Simulation summary

InGaSe2 (space group P-6m2), Zn substituting for In, 1 in 8 / PBE+D3(BJ) (remark: doubtful: the moment doesn't fit the electron count, so bands are partly filled on this k-mesh) / net spin moment of the cell: 0.548 μB / largest spin moment on one atom: 0.018 μB
K2BrCl (space group P4/mmm), neutral Br vacancy, 32-atom cell / PBEsol / net spin moment of the cell: 1 μB / largest spin moment on one atom: 0.008 μB
In2Ga2As3Sb (space group P3m1), neutral In vacancy (next to 1 As and 3 Sb), 32-atom cell / LAK (remark: doubtful: the moment doesn't fit the electron count, so bands are partly filled on this k-mesh) / net spin moment of the cell: 0.667 μB / largest spin moment on one atom: 0.074 μB
rhombohedral Ge$_{2}$N$_{4}$Si (space group R3m), neutral Ge monovacancy (V$_{Ge}$) (6-fold site), supercell of 28 atoms / PBE (remark: doubtful) / net spin moment of the cell: 4 μB / largest spin moment on one atom: 0.479 μB